First-principles data

H-covered Si(001)-2×1, calculated in a cell of four dimers, reaction H* + H* → H2(g) (recombinative desorption) at neighbouring atoms of two dimers in one row (Si-H and Si-H), 1.18 nm² slab cell by transition-state theory on rev-vdW-DF2//r2SCAN+rVV10 (remark: r2SCAN+rVV10 missed its lab check on barriers) -> log10 k (k in s⁻¹) at 400 °C -1.3, log10 k (k in s⁻¹) at 600 °C 2.3, log10 k (k in s⁻¹) at 800 °C 4.5, log10 k (k in s⁻¹) at 1000 °C 6.1
α-cristobalite SiO2(101) with single silanols (one OH per surface Si) at 4.9 per nm², reaction O-WF5* + H2O → O-WF4(OH)* + HF (co-reactant's ligand exchange; following O-H* + WF6 → O-WF5* + HF; the grafted W is bonded to one O of the surface), 1.63 nm² slab cell by transition-state theory on r2SCAN+rVV10 (remark: this method missed its lab check on barriers) -> log10 of the rate coefficient in s⁻¹ for crossing the barrier out of the adsorbed state at 300 °C 5.0, log10 of the rate coefficient in s⁻¹ for crossing the barrier out of the adsorbed state at 400 °C 5.8
hydrogen-terminated Si(001)-2×1 surface, reaction GaCH3(g) + H* → GaH(CH3)* (insertion in a surface bond) at a surface Ge atom next to Si, periodic cell with a 2.36 nm² cross section by transition-state theory on r2SCAN+rVV10 (remark: not checked against measurements) -> common logarithm of the rate coefficient in s⁻¹ for reaction from the adsorbed state at T = 800 °C 8.7, common logarithm of the rate coefficient in s⁻¹ for reaction from the adsorbed state at T = 1000 °C 9.3